Simulation summary

Q: What does RPBE//r2SCAN+rVV10 give for the reaction Hf* + 4 F* + 2 SiI4(g) → Hf vacancy + HfF2I2(g) + 2 SiFI3(g) at a top Hf atom (originally bonded to 6 F) on HfOF2 in the amorphous phase (A = 1.39 nm² per surface cell) (remark: r2SCAN+rVV10 missed its lab check on which materials etch; one site of one small amorphous model)?
A: The net reaction energy per atom removed is 0.52 eV.

Task: estimate the HSE06-D3(BJ)//r2SCAN+rVV10 result for the reaction Hf* + 4 F* + 2 HBr(g) → Hf vacancy + HfF2Br2(g) + 2 HF(g) at a top Hf atom (originally bonded to 6 F; already out on the surface, 6.3 Å from its lattice site) on F-covered monoclinic HfO2(-111), 18.3 F atoms/nm² (1.31 nm² cell of a rebuilt version of the surface) (remark: r2SCAN+rVV10 missed its lab check on which materials etch; the surface has many rebuilt forms, and lower ones may exist; the surface is metastable, as it has a lower form).
Answer: net reaction energy per atom removed 2.68 eV

Task: estimate the r2SCAN+rVV10 result for the reaction Sn* + 4 F* + CH3COOH(g) → Sn vacancy + SnF3(CH3COO)(g) + HF(g) at a top Sn atom (originally bonded to 6 F) on SnF4 (001) surface (A = 1.65 nm² per surface cell) (remark: this method missed its lab check on which materials etch).
Answer: net reaction energy per atom removed 4.20 eV

Task: estimate the ωB97M-V//r2SCAN+rVV10 result for the etch reaction CaF2(s) + pyridine(g) → CaF2(py)(g) (py = pyridine) of CaF2 bulk in Fm-3m (remark: only r2SCAN+rVV10 has a lab check's verdict).
Answer: net reaction energy per atom removed 3.48 eV

Q: What does ωB97M-V//r2SCAN+rVV10 give for the reaction Sc* + 3 F* + PMe3(g) → Sc vacancy + ScF3(PMe3)(g) at a top Sc atom (originally bonded to 6 F) on ScF3(100) at its sixfold site (1.62 nm² cell) (remark: not checked against measurements; includes a rearrangement of the surface; the vacancy's form may be peculiar to r2SCAN+rVV10)?
A: The net reaction energy per atom removed is 3.30 eV.

Task: estimate the RPBE//r2SCAN+rVV10 result for the reaction Sn* + 4 F* + 2 Hdmae(g) → Sn vacancy + SnF2(dmae)2(g) + 2 HF(g) (dmae = 2-dimethylaminoethoxide) at a top Sn atom (originally bonded to 5 O and 1 F) on fluorinated (110) surface of rutile SnO2 bearing 9.3 F atoms per nm² (A = 1.29 nm² per surface cell) (remark: r2SCAN+rVV10 missed its lab check on which materials etch; sensitive to the slab's thickness).
Answer: net reaction energy per atom removed 2.47 eV

Q: What does ωB97M-V//r2SCAN+rVV10 give for the reaction Ga* + 3 F* + Hacnac(g) → Ga vacancy + GaF2(acnac)(g) + HF(g) (acnac = 4-iminopent-2-en-2-olate) at a top Ga atom (originally bonded to 5 F) on 5-fold site on the GaF3(01-12) surface (A = 2.01 nm² per surface cell) (remark: r2SCAN+rVV10 missed its lab check on which materials etch)?
A: The net reaction energy per atom removed is 3.39 eV.

Task: estimate the HSE06-D3(BJ)//r2SCAN+rVV10 result for the etch reaction CoO(s) + 2 CH3COOH(g) → Co(CH3COO)2(g) + H2O(g) of CoO bulk in Fm-3m (remark: only r2SCAN+rVV10 has a lab check's verdict; another spin state is close in energy).
Answer: net reaction energy per atom removed 0.89 eV